| Compound | Space group | System | Functional | Remark | Result | expt. |
|---|---|---|---|---|---|---|
| TaNbP2 | Imm2 | -2.4% biaxial strain in the (010) plane | SevenNet-0 (machine-learned potential) | without LO-TO splitting | highest optical phonon frequency at Γ 333 cm^-1 | - |
| ordered InSe0.5S0.5 | P-3m1, no. 164 | P3m1-type order, 0% pairs of dissimilar atoms | PET-OMat-S+D3(BJ) (machine-learned potential) | - | volume 27.9 Å³ per atom | - |
| TiSi | Cmmm, no. 65 | +3% (001) biaxial strain, out-of-plane dimension fixed | PET-OMAD-S (machine-learned potential) | without LO-TO splitting | highest optical phonon frequency at Γ 337 cm^-1 | - |
| Ba3B2As4 | P212121, no. 19 | - | r2SCAN | - | conduction-band effective mass 0.71 m_0 | - |
| 8H-ZnS | - | - | PBE+D3(BJ) | - | calculated E_gap 2.03 eV | band gap = 3.83 eV (8H) |
| Ag4AsI | I4/mmm, no. 139 | - | PBE | doubtful | c lattice constant 8.091 Å | - |
| TlFeHf2F11 | C2/m, no. 12 | - | PBE+U | - | maximum spin magnetic moment on a single atom 3.810 μ_B | - |
| Sr2SbVO6 | Pm, no. 6 | uniaxial strain ε = -2% along [100] | SevenNet-l3i5 (machine-learned potential) | - | volume 16.2 Å³ per atom | - |
| RuNiAl2 | P4/mmm, no. 123 | under biaxial strain of -1% in the (110) plane | PBEsol | - | ε⊥ (normal to the (110) plane) 0.621 % | - |
| Hf2GeSiS2 | P-4m2, no. 115 | - | PBEsol | - | GH 94.69 GPa; modulus of elasticity (Hill average) 232.4 GPa; elastic constant C11 257.2 GPa; elastic constant C12 86.82 GPa; elastic constant C13 82.29 GPa; elastic constant C33 260.8 GPa | - |
| WNiSi4 | R-3m, no. 166 | at 2.5 GPa | WC | doubtful | density of states within about 0.2 eV of the Fermi energy 0.194 states/eV per atom | - |
| orthorhombic Ni2Ge | - | under biaxial strain of -1% in the (100) plane | PBE | - | first-shell Ni bond distance (max.) 2.894 Å; ε⊥ (normal to the (100) plane) 1.688 % | - |
| W6Cr7 | R-3m | - | LDA | - | density of states within about 0.4 eV of the Fermi energy 1.072 states/eV per atom | - |
| SrZrNi2Sb2 | R3m, no. 160 | - | BLYP | - | density of states within about 0.2 eV of the Fermi energy 0.221 states/eV per atom | - |
| AgAuCd2Bi2 | R3m, no. 160 | under biaxial strain of -1% in the (0001) plane | SevenNet-l3i5 (machine-learned potential) | - | volume 26.1 Å³ per atom | - |
| MnPbO3 | R3c, no. 161 | - | r2SCAN | not the ground state; doubtful: it includes the strain energy of another functional's geometry | formation energy from the elements -1.70 eV/atom | - |
| AlSb | F-43m | -4.5% biaxial strain in the (001) plane, other dimensions held | PBE | - | hole effective mass mh* harmonically averaged over directions 0.197 m_0; elastic strain energy 48.45 meV per atom; mean biaxial stress (tension positive) -6.254 GPa | unstrained AlSb (zincblende, F-43m): hole mass = 0.4 m_e (300 K) |
| CoIr2NiAl4 | I4mm | - | SevenNet-l3i5 (machine-learned potential) | doubtful: it relaxed to a cell whose proportions differ from the given one's by over 8% | bulk modulus 208 GPa | - |
| PtRh2Ni3Al6 | Pmm2, no. 25 | - | PBEsol | - | cell parameter a 2.889 Å; cell parameter along the b axis 5.839 Å; c lattice constant 9.042 Å; crystal density 8.044 g/cm³; nearest-neighbor distance averaged over all atoms 2.528 Å; shortest center-to-vertex distance in the Rh coordination polyhedron 2.538 Å | - |
| Ca2H2ClBr | P4mm | - | PBE+D2 | - | mean electronic dielectric constant ε∞ 4.012 | - |
| ordered Hf0.125Ti0.875N | P2/m, no. 10 | - | LAK | doubtful: it includes the strain energy of another functional's geometry | formation energy from the elements -1.81 eV/atom | - |
| Mn3CoSi4 | R3, no. 146 | uniaxial strain ε = -1% along [0001] | PET-OMat-S (machine-learned potential) | - | elastic strain energy 1.207 meV per atom; σ_uniaxial (tensile > 0) -3.345 GPa | - |
| W2NbCN2 | Cm, no. 8 | Cm-type order, 56% pairs of dissimilar atoms | PBE | - | density of states within about 0.4 eV of the Fermi energy 0.385 states/eV per atom; energy relative to the Pm ordering 1.676 meV per atom | - |
| Al3GaO6 | Cm | +1.5% biaxial strain in the (010) plane | PET-OMAD-S (machine-learned potential) | - | lowest Γ-point phonon frequency excluding acoustic modes (imaginary reported as negative) 149.3 cm^-1 | - |